DFT results

At the r2SCAN level, Br substituting for Te (next to 1 Ac, 3 Na and 2 Sb) in Na2AcSbTe4 in P2/m (1 in 16) (remark: doubtful) shows a substitution energy E_sub of -0.79 eV.